Calculated properties

polar orthorhombic (Pca21) Hf0.5Zr0.5O2 with Mg on 6.25% of the cation sites and compensating vacancies on 3.12% of the O sites, (001) film at 0% biaxial strain, one quasi-random Hf15Zr15Mg2O62 cell, uniform polarization reversal with oxygen crossing the cation planes, through Pbcm | r²SCAN (remark: not checked against measurements) | activation barrier for ferroelectric switching: 169.7 meV per formula unit | ΔE(reversed − initial), same dopant site occupancy: 18.6 meV per formula unit | half of the polarisation reversal 2P_s along the c-axis: 70.0 μC/cm2
Y,W-codoped polar orthorhombic Hf0.5Zr0.5O2 (Pca2₁) with 12.5% Y and 6.25% W on the cation sites, zero stress, one Hf13Zr13Y4W2O64 SQS supercell, coherent switching path through the t-phase | r2SCAN+rVV10 (remark: not checked against measurements) | activation barrier for ferroelectric switching: 28.0 meV per formula unit | ΔE(reversed − initial), same dopant site occupancy: 2.3 meV per formula unit | half of the polarisation reversal 2P_s along the c-axis: 49.3 μC/cm2
wurtzite GaN with Ca on 8.33% of the cation sites and Hf on 8.33% of the cation sites, (0001) film at -2% biaxial strain, one quasi-random Ga40Ca4Hf4N48 cell, lowest unconstrained path found for polarization reversal in 48 formula units | DFT-LDA (remark: not checked against measurements) | activation barrier for ferroelectric switching: 109.4 meV per formula unit
La-doped polar orthorhombic HfO2 (Pca2₁) with La on 6.25% of cation sites and charge-compensating vacancies on 1.56% of O sites, (001)-oriented film at +1% epitaxial strain, biaxial, one Hf30La2O63 special quasirandom structure, uniform switching through the t-phase | HSE06 on r2SCAN+rVV10 geometries (remark: not checked against measurements; the tetragonal structure is no minimum here, so the path may pass by others) | activation barrier for ferroelectric switching: 77.8 meV per formula unit
wurtzite AlN co-doped with Zn (25% of cation sites) and Ge (25% of cation sites), σ = 0, Al24Zn12Ge12N48 SQS (one configuration), lowest path found for P reversal of 48 f.u., no constraint on the path | HSE06 on r2SCAN+rVV10 geometries (remark: not checked against measurements) | activation barrier for ferroelectric switching: 99.7 meV per formula unit
oxygen-deficient ferroelectric o-phase Hf0.5Zr0.5O2 (Pca2_1), uncompensated, O-site vacancy fraction 3.12%, (001)-oriented film at -2% epitaxial strain, biaxial, one Hf16Zr16O62 special quasirandom structure, uniform switching through the t-phase | GGA-PBEsol (remark: not checked against measurements) | activation barrier for ferroelectric switching: 61.1 meV per formula unit | ΔE(reversed − initial), same dopant site occupancy: 0.7 meV per formula unit | half of the polarisation reversal 2P_s along the c-axis: 62.0 μC/cm2
Ba-doped polar orthorhombic ZrO2 (Pca2₁) with Ba on 6.25% of cation sites and charge-compensating vacancies on 3.12% of O sites, (111)-oriented film at -2% biaxial strain, single Zr30Ba2O62 special quasirandom structure, lowest unconstrained polarization-switching path found for 32 formula units | GGA-PBEsol (remark: not checked against measurements; the path passes a structure below both polar states) | activation barrier for ferroelectric switching: 19.4 meV per formula unit
Ba,W-codoped polar orthorhombic Hf0.5Zr0.5O2 (Pca2₁) with 3.12% Ba and 3.12% W on the cation sites, zero stress, one Hf15Zr15BaWO64 SQS supercell, coherent switching path through the t-phase | r²SCAN (remark: not checked against measurements; the tetragonal structure is no minimum here, so the path may pass by others) | activation barrier for ferroelectric switching: 42.6 meV per formula unit | ΔE(reversed − initial), same dopant site occupancy: -9.8 meV per formula unit | half of the polarisation reversal 2P_s along the c-axis: 49.0 μC/cm2